First-principles data

| compound | space group | functional | vibrational free energy at 50 K [meV/atom] | vibrational free energy at 100 K [meV/atom] | vibrational free energy at 200 K [meV/atom] | vibrational free energy at 298 K [meV/atom] | vibrational free energy at 600 K [meV/atom] | vibrational free energy at 1000 K [meV/atom] |
|---|---|---|---|---|---|---|---|---|
| Sc6SbO12 | No. 148 | DFT-r2SCAN | 65 | 64 | 57 | 42 | -41 | -206 |
| InCd2AgS4 | No. 8 | r2SCAN+rVV10 | 31 | 24 | 1 | -34 | -181 | -435 |
| SrRh2 | Fd-3m | DFT-r2SCAN | 22 | 17 | -8 | -44 | -199 | -464 |
| chalcopyrite SnMgP2 | - | DFT-r2SCAN | 43 | 40 | 25 | 1 | -114 | -325 |
| MgSe | No. 160 | r2SCAN+rVV10 | 35 | 31 | 13 | -16 | -146 | -378 |
| AsPO5 | No. 19 | DFT-r2SCAN | 98 | 98 | 93 | 83 | 22 | -110 |
| Ga2CrVO6 | R3 | r2SCAN+U | 73 | 72 | 66 | 53 | -21 | -175 |
| rock-salt LaSb | - | r2SCAN+rVV10 | 18 | 12 | -16 | -56 | -222 | -502 |
| B2 AuCs | - | DFT-r2SCAN | 3 | -13 | -63 | -124 | -359 | -731 |
| Mg3As2 | No. 206 | DFT-r2SCAN | 36 | 33 | 18 | -9 | -131 | -352 |
| Sr4Fe4O11 | Cmmm | r2SCAN+U | 57 | 55 | 45 | 26 | -69 | -252 |
| MoSrSbO6 | No. 163 | r2SCAN+U | 66 | 64 | 54 | 36 | -54 | -229 |
| NdBr3 | No. 63 | r2SCAN+rVV10 | 20 | 13 | -14 | -53 | -216 | -493 |
| CsHBrCl | No. 46 | r2SCAN+rVV10 | 52 | 43 | 15 | -23 | -177 | -435 |
| TiMgBi2O6 | No. 146 | DFT-r2SCAN | 59 | 56 | 45 | 25 | -71 | -256 |
| FeB-type HfSi | - | DFT-r2SCAN | 44 | 41 | 27 | 4 | -108 | -315 |